Simulation summary

LiO(0001) [P6_3/mmc]/ZnSnP2(101) [I-42d] junction
functional: r2SCAN+rVV10
ideal work of separation (W_sep): 0.98 J m⁻²
shortest interatomic distance across the interface: 1.56 Å
interfacial dipole: -1.06 eV

LaS(100) [Fm-3m]/GeSe(100) [Pnma] junction
functional: r2SCAN+rVV10
remark: this method failed a lab check: work of separation
ideal work of separation (W_sep): 0.98 J m⁻²